Calculated properties

compound & space group & case & method & remark & result & measured \\
\hline
(100) ordered Sn$_{0.5}$Ge$_{0.5}$O$_2$ surface & Cmmm, #65 & 12.9 Å thick film & PBE+D3(BJ) & - & electron affinity χ 7.11 eV & - \\
antifluorite Mg$_2$Ge & - & - & HSE06 & - & calculated width of the largest electronic gap close to E$_F$ 0.528 eV; calculated energy separation between the highest filled and lowest empty states 0.528 eV & band gap 0.54 eV (antifluorite, 298 K, indirect) \\
(11$\bar{2}$0) CaZn$_2$AsSb surface & P3m1, #156 & 8.5 Å thick film & PW91 & - & ionisation energy 4.11 eV & - \\
(001) Ta$_4$C$_5$ surface & I4/m, #87 & 8.8 Å thick film & PBE & - & specific surface energy 1.46 J m⁻² & - \\
MnZnAl$_4$Te$_8$ & P1, #1 & neutral aluminum interstitial (Al$_\text{i}$), supercell size: 28 atoms & LDA & - & total magnetic moment per cell 9 Bohr magnetons; highest spin moment of any atom 4.258 Bohr magnetons & - \\
W$_2$P$_3$N & Cm, #8 & - & PBEsol & - & formation energy from the elements -0.28 eV per atom & - \\
(11$\bar{2}$0) B$_2$AsSb surface & R3m, #160 & 3.6 Å thick film & PBE & - & avg. NN distance r$_{NN}$ 2.046 Å; slab thickness between the outermost nuclei 2.397 Å; min. internuclear distance 1.976 Å & - \\
ScBi$_3$O$_4$Se$_2$ & Amm2, #38 & - & PBEsol & doubtful: the cell and its end members may not have kept one structure & ΔH$_{mix}$ relative to Bi$_2$O$_2$Se (I4/mmm) and Sc$_2$O$_2$Se (I4/mmm) 28.52 meV per atom & - \\
MnCoS$_2$ & R$\bar{3}$m, #166 & - & PBEsol & - & calculated electronic band gap 0.00 eV & - \\
Ca$_2$N & R$\bar{3}$m, #166 & - & optB86b-vdW & - & near-Fermi-level density of states (DOS, window half-width ≈ 0.2 eV) 0.301 states/eV per atom; avg. Fermi velocity v$_F$ 4.606 10⁵ m/s & - \\
YB$_6$ & Pm$\bar{3}$m, #221 & neutral carbon interstitial (C$_\text{i}$), 28-atom supercell, Y-rich conditions & MACE-MPA-0 (machine-learned potential) & - & energy of formation 2.98 eV & - \\
(001) ordered Mg$_{0.5}$Zn$_{0.5}$ surface & C2/m, #12 & 9.2 Å thick film & PBE & - & near-Fermi-level density of states (DOS, window half-width ≈ 0.2 eV) 0.422 states/eV per atom & - \\